Calculated properties

Within LAK on r2SCAN geometries, a Zn atom (neighbours O at 1.93, 1.99, 2.03 and 2.05 Å; nearest metal Zn at 2.79 Å; 2.67 Å from the defect) at an O vacancy holding one H (charge 0; as H on metal; the missing O was bonded to 1 Ga and 2 Zn; nearest metals Zn at 1.8 Å, Zn at 2.1 Å, Zn at 2.7 Å, Ga at 2.7 Å and Zn at 2.8 Å) in non-crystalline Ga-Zn oxide of metal composition Ga:Zn = 1:5 (remark: a learned potential made the glass; this form is never the stable one in HSE06) is found to have a spin-up minus spin-down s-electron count in the atomic PAW sphere of 0.003 electrons, a p component of the local spin magnetization in the PAW sphere of 0.002 electrons and an atomic d spin population ρ$_d$ within the PAW radius of 0.003 electrons. Within HSE, a N-on-O substitution next to interstitial Li ($\mathrm{N_{O}}$–$\mathrm{Li_{i}}$) in alpha-quartz silica (charge -1, spin 1/2, about C1 symmetry, nucleus: Si with 4 O at 1.66 to 1.74 Å, with the most spin) (remark: this charge is never the stable one; the isotropic part lacks core polarization) is found to have an isotropic hyperfine interaction with the ²⁹Si nucleus of -969 MHz and an anisotropic ²⁹Si hyperfine constant b (A∥ = a + 2b) of -38.1 MHz. Within HSE06-D3//r2SCAN+rVV10, aniline adsorbed on bare GaSb(110) (coverage 0.63 per nm², intact) (remark: the same calculation in r2SCAN+rVV10 missed its lab check) is found to have an adsorption energy (negative if bound) of -1.36 eV. Within rev-vdW-DF2//r2SCAN+rVV10, the reaction HBr(g) → Br(surface) + 1/2 H2(g) on Rh(100) surface carrying 13.9 adsorbed bromine atoms per nm², with no termination before adsorption (A = 1.15 nm² per surface cell) (remark: r2SCAN+rVV10 missed its lab check; a rebuilt layer, which a real surface needn't reach; its electronic state is in doubt) is found to have an average reaction energy from zero to this coverage of -0.80 eV. gaseous AlH2Et (name: ethyldihydridoaluminium) was studied in binary-encounter-Bethe (BEB) theory on G0W0 levels//ωB97X-D3(BJ) (remark: not checked against measurements), where its σ$_{ion}$ (total, electron impact, 100 eV) equals 9.69 Å², its σ$_{ion}$ (total, electron impact, 200 eV) equals 7.33 Å², its σ$_{ion}$ (total, electron impact, 500 eV) equals 4.14 Å² and its σ$_{ion}$ (total, electron impact, 1000 eV) equals 2.47 Å². Within CCSD(T)//ωB97X-D3(BJ), the gas-phase dissociative ionization e⁻ + SiMe3(NHtBu) → SiMe2(NHtBu)⁺ + CH3 + 2 e⁻ (remark: not checked against measurements) is found to have a thermochemical reaction threshold ΔE(0 K) of 9.31 eV. Within r²SCAN, an In atom (bonded to 5 O; 3.17 Å from the defect) at interstitial H (charge -1; as a hydroxyl; nearest metals Zn at 2.5 Å, In at 2.5 Å, Zn at 2.5 Å, In at 2.9 Å and Zn at 3.1 Å) in amorphous In-Zn oxide (In:Zn = 2:1) (remark: not checked against measurements; a learned potential made the glass; it may ionize in a larger cell; metals trap two of the electrons, and in HSE06 such forms are almost never as stable as charge +1; without the cell's charged background, about 0.2 eV higher per unit of positive charge; with the core hole its sign may differ) is found to have an initial-state contribution to the In 1s binding energy shift from the average over In atoms in the defect-free film of 0.16 eV and an initial-state ΔBE(In 1s) vs. the same atom without the defect of 0.04 eV. Within rev-vdW-DF2, an ordered monolayer of C6H6O (R-OH → RO* + ½ H2, R = phenyl) on adsorbate-free Cu(100) surface (4.51 molecules/nm², 2 per cell) (remark: this kind of calculation missed its lab check; such changes were mostly too negative) is found to have a work function change upon coating of -0.33 eV. A Ta-on-Ga substitution ($\mathrm{Ta_{Ga}}$) in gallium arsenide (N$_{defect}$ = 1e20 cm^-3, charge state +2, free-carrier scattering omitted) was studied in PBEsol (partly with r2SCAN force constants) + T-matrix and Boltzmann transport (remark: the same calculation in r2SCAN missed its lab check on dopants that give free carriers; the defect's scattering is probably a little low; from a small supercell, whose images affect the defect strongly), where its 300 K lattice thermal conductivity with phonon MFPs boundary-limited to 20 nm equals 4.20 W m⁻¹ K⁻¹, its 300 K lattice thermal conductivity with phonon MFPs boundary-limited to 100 nm equals 7.27 W m⁻¹ K⁻¹ and its 300 K lattice thermal conductivity with phonon MFPs boundary-limited to 1000 nm equals 11.6 W m⁻¹ K⁻¹. Within r2SCAN molecular dynamics, one impact of a neutral 50 eV Ar atom on Cl/Si$_{0.5}$Ge$_{0.5}$(100)-(2×1) at a coverage of 1 Cl per dimer atom (θ = 0° from the surface normal, impact parameter b = 1.58 Å (Cl, height 1.9 Å) and 1.82 Å (Si, depth 2.5 Å), T$_{slab}$ = 0 K, depth = 0 at the topmost host atom, negative above) (remark: the slab is thin for this impact; one trajectory, not a mean) is found to have a depth of the incident particle at 27.4 fs of -1.34 Å, a depth of the incident particle at 32.1 fs of -0.70 Å, a depth of the incident particle at 61.1 fs of 2.83 Å, a depth of the incident particle at 168.6 fs of 2.62 Å, a depth of the incident particle at 336.6 fs of 5.53 Å and a depth of the incident particle at 543.6 fs of 4.52 Å. the aqueous-phase oxidation of the silicon–germanium bond in Si(OH)$_3$-GeH$_3$ (a model cluster for SiGe) using H$_2$O$_2$ as the oxidant along with HCl (3 additional explicit water molecules, 1 M preassociated etchant, stepwise oxidation) was studied in ωB97M-V/SMD//B3LYP-D4 (remark: this method missed its lab check), where its Gibbs free energy of association of the separated reactants into the reactant complex at 25 °C equals 12.8 kJ mol⁻¹, its free energy of TS1 with respect to the isolated reactants at 25 °C (Si–O formation with 2 H transfers) equals 57.5 kJ mol⁻¹, its Gibbs energy of the addition intermediate at 25 °C measured from the isolated reactants equals 51.7 kJ mol⁻¹, its ΔG(TS2) vs. separated reactants (Ge–O forming, Si–Ge and O–O breaking, H transfer, 25 °C) equals 94.3 kJ mol⁻¹ and its product-complex free energy at 25 °C, referenced to the free reactants equals -471.2 kJ mol⁻¹. An O atom (bonded to 1 Ga and 2 Zn; 3.29 Å from the defect) at an O vacancy holding one H (charge +1; as H on metal; the missing O was bonded to 4 Zn; nearest metals Zn at 2.0 Å, Zn at 2.0 Å, Zn at 2.9 Å, Zn at 2.9 Å and Zn at 3.3 Å) in amorphous indium gallium zinc oxide with an atomic ratio of In:Ga:Zn = 1:3:6 was studied in r²SCAN (remark: not checked against measurements; a learned potential made the glass; without the cell's charged background, about 0.2 eV higher per unit of positive charge; with the core hole its sign may differ), where its initial-state contribution to the O 1s binding energy shift from the average over O atoms in the defect-free film equals -0.35 eV and its initial-state ΔBE(O 1s) vs. the same atom without the defect equals -0.10 eV. Within RPBE//rev-vdW-DF2, the loss of one H atom from adsorbed CH$_3$CH(CH$_3$)NCCH$_3$ to the Co/Si-terminated CoSi$_2$(110) surface, leaving CH$_3$CH(CH$_2$)NCCH$_3$* and H* is found to have an activation barrier relative to the adsorbed reactant of 1.01 eV. a bilayer of WSSe (S-W-Se from the bottom) on WSSe (Se-W-S from the bottom) in AbA BcB stacking (under a vertical pressure of 4 GPa, sites lettered from the bottom, anions in capitals) was studied in r2SCAN+rVV10 (remark: not checked against measurements), where its interlayer separation measured between the facing planes of atoms equals 2.762 Å, its ΔV (top vacuum − bottom vacuum) equals -119.3 mV, its interlayer shear phonon frequency with the layers treated as rigid equals 24.2 cm-1, its layer-breathing phonon frequency with the layers treated as rigid equals 43.8 cm-1, its VB1–VB2 splitting at K equals 130 meV and its average electrostatic potential at the top-layer atoms relative to the bottom-layer atoms equals -118.1 mV. Within r²SCAN, N on O's site near the interface of amorphous SiO2 on amorphous InGaZnO4 (6.5 Å into the amorphous InGaZnO4 from interface 1, at a site bonded to 1 Ga + 1 In + 1 Zn) (remark: one site in one model; includes a wider rearrangement of the stack; a lower state of another sort isn't counted; not converged with the cell's size; an unsure charge correction; the same calculation in HSE06 missed its lab check) is found to have an effective U for charge state +4 of 0.63 eV. A C atom (bonded to H, 2 C and Mg; one of 3 alike) of intact adsorbed MgCp2 on bare Co(0001) (coverage 1.19 per nm²) was studied in r2SCAN+rVV10 (remark: partly dissociated, with a bond stretched by over 18%; at best metastable, as a reacted form is lower), where its C–H bond length equals 1.08 Å, its lower end of the C–C bond-length range equals 1.39 Å, its longest C–C bond equals 1.43 Å, its C–Mg bond length equals 2.43 Å and its vertical offset Δz from the highest non-H atom of the pre-adsorption surface equals 3.7 Å.